DFT results

Q: What does r2SCAN give for K4Sc2In2PO7 in P1 (middle pair)?
A: The energy of the pair relative to the two isolated defects is -2.644 eV.

Q: What does optB88-vdW give for Ca$_2$Rh$_2$In$_7$Sn in P1 (close pair) (remark: doubtful: it includes the strain energy of another functional's geometry)?
A: The energy of the pair relative to the two isolated defects is 0.235 eV.

Task: estimate the MACE-MPA-0 (machine-learned potential) result for In$_8$MgSe$_7$ in Cm (close pair) (remark: doubtful: it includes the strain energy of another functional's geometry).
Answer: energy of the pair relative to the two isolated defects -0.713 eV

Task: estimate the WC result for CdIn$_7$P$_4$As$_3$Sb in P1 (middle pair) (remark: doubtful: it includes the strain energy of another functional's geometry).
Answer: energy of the pair relative to the two isolated defects 0.082 eV